Simulation summary

At the r2SCAN + T-matrix and Boltzmann transport level, Cr on B's site in zinc-blende BP (F-43m) (charge +1, 2 unpaired electrons, no free-carrier scattering, 1e20 defects/cm³) (remark: this method missed its lab check on dopants that give free carriers; leaves out scattering by the defect's spin or reorientation) shows an average defect scattering rate of 1.5 THz phonons from the force-constant difference alone of 0.14 ns⁻¹, an average defect scattering rate of 2 THz phonons from the force-constant difference alone of 0.45 ns⁻¹, an average defect scattering rate of 3 THz phonons from the force-constant difference alone of 2.7 ns⁻¹, an average defect scattering rate of 4 THz phonons from the force-constant difference alone of 12 ns⁻¹, an average defect scattering rate of 6 THz phonons from the force-constant difference alone of 250 ns⁻¹ and an average defect scattering rate of 8 THz phonons from the force-constant difference alone of 160 ns⁻¹.

At the r2SCAN+rVV10 level, one CO2 molecule in amorphous silicon nitride with 20 at.% incorporated H (SiN:H, simulated as Si44N62H26) (solute at rest in its lowest-energy site in one amorphous cell, centred 1.85 Å from the nearest atom of the solute-free host, minimum solute–host separation r(O–H) = 2.11 Å) (remark: the glass is a bond-switching model; for the intact gas, which may also react with the glass) shows a QTAIM charge of the molecule of -0.10 e, a maximum bond length in the molecule of 1.169 Å, a greatest distance moved by any atom of the glass of 0.89 Å and a distortion energy of the glass matrix of 0.29 eV.